Simulation summary

[DD-PBE0 on HSE06 geometries] cubic In₂O₃, Mg_In–Mo_In pair, charge +1, spin 1/2, on the In site with 6 O at a mean 2.18 Å and the In site with 6 O at a mean 2.19 Å, about C1 symmetry, nucleus: In with 6 O at 2.10 to 2.39 Å, 3.39 Å from the atom with the most spin: ¹¹⁵In nuclear quadrupole coupling constant = -102 MHz, atomic spin population (Voronoi partitioning) = 0.002 electrons